Task: estimate the ωB97M-V//ωB97X-D3(BJ) result for the gas-phase dissociation RhCp(PH3)⁻ → RhCp⁻ + PH3 (remark: not checked against measurements).
Answer: energy of dissociation at 0 K 1.81 eV

Task: estimate the ωB97M-V//ωB97X-D3(BJ) result for YCl₂⁻(g) → YCl(g) + Cl⁻(g) (remark: not checked against measurements).
Answer: energy of dissociation at 0 K 2.87 eV

Task: estimate the ωB97M-V//ωB97X-D3(BJ) result for the gas-phase dissociation Si(iPr)F3⁺ → Si(iPr)F2⁺ + F (remark: not checked against measurements).
Answer: energy of dissociation at 0 K 4.07 eV

Q: What does ωB97M-V//ωB97X-D3(BJ) give for the gas-phase dissociation TiCl3(OCH2CF3)⁺ (rearranged) → TiCl3⁺ + OCH2CF3 (remark: not checked against measurements)?
A: The energy of dissociation at 0 K is 2.27 eV.

Q: What does ωB97M-V//ωB97X-D3(BJ) give for the gas-phase fragmentation of IrH(PF₃)₄⁺ to H⁺ and neutral Ir(PF₃)₄ (remark: not checked against measurements)?
A: The energy of dissociation at 0 K is 8.84 eV.

Task: estimate the ωB97M-V//ωB97X-D3(BJ) result for the gas-phase fragmentation of RuOI⁺ to I⁺ and neutral RuO (remark: not checked against measurements; includes a large, rough spin-orbit shift; a ground state's spin is unsure; spin-contaminated).
Answer: energy of dissociation at 0 K 3.86 eV

Task: estimate the ωB97M-V//ωB97X-D3(BJ) result for removal of one neutral fluorine atom from CoF₄⁺ in vacuum to leave CoF₃⁺ (remark: not checked against measurements; the double hybrid and the other functionals disagree; a ground state's spin is unsure).
Answer: energy of dissociation at 0 K 0.68 eV

Q: What does ωB97M-V//ωB97X-D3(BJ) give for the gas-phase dissociation ZnMe(OtBu)⁻ → ZnMe + OtBu⁻ (remark: not checked against measurements; the ion is at best metastable)?
A: The energy of dissociation at 0 K is 1.85 eV.

Task: estimate the ωB97M-V//ωB97X-D3(BJ) result for the gas-phase dissociation AlMe(OH)2⁻ → Al(OH)2⁻ + CH3 (remark: not checked against measurements; the ion is at best metastable).
Answer: energy of dissociation at 0 K 2.02 eV

Task: estimate the ωB97M-V//ωB97X-D3(BJ) result for removal of one neutral fluorine atom from CF₃CF₂CHF₂⁺ in vacuum to leave CHF₂CFCF₃⁺ (parent molecule: 1,1,1,2,2,3,3-heptafluoropropane) (remark: not checked against measurements).
Answer: energy of dissociation at 0 K 2.90 eV

Q: What does ωB97M-V//ωB97X-D3(BJ) give for the gas-phase dissociation GeH2(AsH3)⁺ → GeH2⁺ (as loosely held pieces) + AsH3 (remark: not checked against measurements)?
A: The energy of dissociation at 0 K is 1.69 eV.

Task: estimate the ωB97M-V//ωB97X-D3(BJ) result for removal of one neutral iodine atom from CoI(CO)₃⁺ in vacuum to leave Co(CO)₃⁺ (remark: not checked against measurements; far from the other functionals; a ground state's spin is unsure).
Answer: energy of dissociation at 0 K 1.05 eV

Task: estimate the ωB97M-V//ωB97X-D3(BJ) result for the gas-phase dissociation ZnFI⁺ → ZnF + I⁺ (remark: not checked against measurements).
Answer: energy of dissociation at 0 K 3.42 eV

Q: What does ωB97M-V//ωB97X-D3(BJ) give for MoO₂H⁻ formation by gas-phase elimination of atomic Cl from MoO₂HCl⁻ (remark: not checked against measurements)?
A: The energy of dissociation at 0 K is 4.68 eV.

Task: estimate the ωB97M-V//ωB97X-D3(BJ) result for the gas-phase dissociation TaCl5(SMe2)⁻ → TaCl5⁻ + Me2S (remark: not checked against measurements).
Answer: energy of dissociation at 0 K 0.72 eV

Task: estimate the ωB97M-V//ωB97X-D3(BJ) result for the gas-phase dissociation Si(SiCl3)Cl⁺ → Si(SiCl3) + Cl⁺ (remark: not checked against measurements).
Answer: energy of dissociation at 0 K 8.77 eV